* Al vacancy on Li-terminated L12 Al3Li(100), top atoms shifted to the lowest form found in the cut's own cell: DFT (r2SCAN) (remark: not checked against measurements; this form of the face wouldn't be stable in equilibrium) effective formation energy (against the bulk, stoichiometric crystal at 300 °C) -0.11 eV
* RhSi (P2₁3), rhodium vacancy: DFT (r2SCAN) (remark: this method missed its lab check on diffusion in compounds) effective formation energy (stoichiometric crystal at 300 °C) 1.14 eV
* the Al adatom on Al/Ti-terminated L10 TiAl(110), ideal cut: RPBE (remark: not checked against measurements; uses lower magnetic states in which it wasn't relaxed) effective formation energy (against the bulk, stoichiometric crystal at 300 °C) 0.98 eV
* Ru surface vacancy on CsCl-structured RuAl(211) with mixed Al–Ru termination, ideal cut: DFT (PBEsol) (remark: not checked against measurements; this ideal face wouldn't be stable in equilibrium; uses lower magnetic states in which it wasn't relaxed) effective formation energy (against the bulk, stoichiometric crystal at 300 °C) -0.52 eV
* Rh₂Si (Pnma), Rh_Si-V_Si pair: RPBE (remark: the same calculation in r2SCAN missed its lab check on diffusion in compounds) effective formation energy (stoichiometric crystal at 300 °C) 2.59 eV
* Al adatom on Al-terminated D513 Ni2Al3(10-10), ideal cut, lowest-energy termination: DFT (PBEsol) (remark: not checked against measurements) effective formation energy (against the bulk, stoichiometric crystal at 300 °C) 0.12 eV
* Si surface vacancy on C54 TiSi₂(111) (Si-terminated), ideal cut, with a the shortest axis and c the longest: RPBE (remark: not checked against measurements; another, rearranged cut of this plane is lower) effective formation energy (against the bulk, stoichiometric crystal at 300 °C) 0.49 eV
* Al monovacancy on the Al termination of D022-type Al₃Ti(101), ideal cut, lowest-energy termination: DFT (PBEsol) (remark: not checked against measurements) effective formation energy (against the bulk, stoichiometric crystal at 300 °C) 0.36 eV
* Ca surface vacancy on C15 Al₂Ca(311) (Ca-terminated), ideal cut, lowest-energy termination: RPBE (remark: not checked against measurements; its lowest form is Al vacancy plus Al on Ca's site; this ideal face wouldn't be stable in equilibrium) effective formation energy (against the bulk, stoichiometric crystal at 300 °C) 0.81 eV
* Ti surface vacancy on FeB-structured TiSi(001) with mixed Si–Ti termination, ideal cut, lowest-energy termination: DFT (PBEsol) (remark: not checked against measurements; this ideal face wouldn't be stable in equilibrium) effective formation energy (against the bulk, stoichiometric crystal at 300 °C) 0.86 eV
* Al₈Mo₃ (C2/m), aluminum–molybdenum divacancy, cell with β = 101°: RPBE (remark: the same calculation in r2SCAN missed its lab check on diffusion in compounds; uses lower magnetic states in which it wasn't relaxed) effective formation energy (stoichiometric crystal at 300 °C) 2.81 eV
* ScSi (Cmcm), Sc-Si divacancy: DFT (r2SCAN) (remark: this method missed its lab check on diffusion in compounds; uses lower magnetic states in which it wasn't relaxed) effective formation energy (stoichiometric crystal at 300 °C) 3.41 eV
* surface Si vacancy on Si-terminated CaSi₂(0001) (R-3m phase), ideal cut, lowest-energy termination: DFT (r2SCAN) (remark: not checked against measurements; this ideal face wouldn't be stable in equilibrium) effective formation energy (against the bulk, stoichiometric crystal at 300 °C) 1.08 eV
* Si vacancy on Si-terminated fluorite CoSi2(111), ideal cut, lowest-energy termination: DFT (PBEsol) (remark: not checked against measurements; this ideal face wouldn't be stable in equilibrium) effective formation energy (against the bulk, stoichiometric crystal at 300 °C) 1.46 eV
* Cu adatom on Al/Cu-terminated θ-CuAl2(101), top atoms shifted to the lowest form found in the cut's own cell: DFT (r2SCAN) (remark: not checked against measurements; its lowest form is Cu on Al's site plus Al adatom; this form of the face wouldn't be stable in equilibrium) effective formation energy (against the bulk, stoichiometric crystal at 300 °C) 0.20 eV
* Ni2Si (Pnma), Ni on Si's site paired with one Si vacancy: DFT (PBEsol) (remark: the same calculation in r2SCAN missed its lab check on diffusion in compounds) effective formation energy (stoichiometric crystal at 300 °C) 2.07 eV
* the Sc vacancy on Al/Sc-terminated L12 Al3Sc(111), ideal cut: RPBE (remark: not checked against measurements) effective formation energy (against the bulk, stoichiometric crystal at 300 °C) 1.35 eV
* Ti surface vacancy on Mn₅Si₃-structured Ti₅Si₃(10-10) with mixed Si–Ti termination, ideal cut, lowest-energy termination: RPBE (remark: not checked against measurements; uses lower magnetic states in which it wasn't relaxed) effective formation energy (against the bulk, stoichiometric crystal at 300 °C) 1.43 eV
* PdSi (Pnma), Pd_Si-V_Si pair: DFT (PBEsol) (remark: the same calculation in r2SCAN missed its lab check on diffusion in compounds) effective formation energy (stoichiometric crystal at 300 °C) 2.74 eV
* NbSi₂ (P6₂22), niobium–silicon divacancy: DFT (r2SCAN) (remark: this method missed its lab check on diffusion in compounds) effective formation energy (stoichiometric crystal at 300 °C) 4.60 eV
* Ta₂Si (I4/mcm), Ta_Si-V_Si pair: RPBE (remark: the same calculation in r2SCAN missed its lab check on diffusion in compounds) effective formation energy (stoichiometric crystal at 300 °C) 4.88 eV
* Pd₂Si (P-62m), Pd_Si-V_Si pair: DFT (r2SCAN) (remark: this method missed its lab check on diffusion in compounds; the crystal distorts easily, so it may depend on the cell) effective formation energy (stoichiometric crystal at 300 °C) 2.98 eV
* Si(ads) on the CrB-type LuSi(001) surface (Lu/Si termination), ideal cut: RPBE (remark: not checked against measurements; this ideal face wouldn't be stable in equilibrium) effective formation energy (against the bulk, stoichiometric crystal at 300 °C) -0.13 eV
* V_Ni on NiSi(101) (MnP prototype, Si termination), top atoms shifted to the lowest form found in the cut's own cell: DFT (PBEsol) (remark: not checked against measurements; may depend on the cell's size; this form of the face wouldn't be stable in equilibrium) effective formation energy (against the bulk, stoichiometric crystal at 300 °C) -0.25 eV
* Al monovacancy on the Al termination of D022-type Al₃Ta(101), ideal cut, lowest-energy termination: DFT (r2SCAN) (remark: not checked against measurements; this ideal face wouldn't be stable in equilibrium) effective formation energy (against the bulk, stoichiometric crystal at 300 °C) 0.27 eV
* Cu3Al (Pmmn), Cu vacancy, with the a axis shorter than b: DFT (r2SCAN) (remark: this method missed its lab check on diffusion in compounds) effective formation energy (stoichiometric crystal at 300 °C) 0.99 eV
* W₅Si₃ (I4/mcm), Si_W-V_W pair: DFT (PBEsol) (remark: the same calculation in r2SCAN missed its lab check on diffusion in compounds) effective formation energy (stoichiometric crystal at 300 °C) 2.55 eV
* Al3Hf (I4/mmm), Al on Hf's site paired with one Hf vacancy, D022 structure: RPBE (remark: the same calculation in r2SCAN missed its lab check on diffusion in compounds; its lowest form is 2 × Hf vacancy plus Al interstitial) effective formation energy (stoichiometric crystal at 300 °C) 3.45 eV
* HfAl (Cmcm), interstitial Hf: DFT (PBEsol) (remark: not checked against measurements; its lowest form is Hf on Al's site plus Al interstitial) effective formation energy (stoichiometric crystal at 300 °C) 3.78 eV, binding energy (positive if they attract) (Hf on Al's site and Al interstitial) 0.49 eV
* ZrSi (Cmcm), Zr on Si's site paired with one Si vacancy: RPBE (remark: the same calculation in r2SCAN missed its lab check on diffusion in compounds) effective formation energy (stoichiometric crystal at 300 °C) 5.40 eV
* Al₃Zr (I4/mmm), aluminum vacancy, D023 structure: RPBE (remark: the same calculation in r2SCAN missed its lab check on diffusion in compounds) effective formation energy (stoichiometric crystal at 300 °C) 1.39 eV
* Si surface vacancy on FeB-structured HfSi(001) with mixed Hf–Si termination, ideal cut, lowest-energy termination: DFT (r2SCAN) (remark: not checked against measurements; uses lower magnetic states in which it wasn't relaxed; this ideal face wouldn't be stable in equilibrium) effective formation energy (against the bulk, stoichiometric crystal at 300 °C) 1.61 eV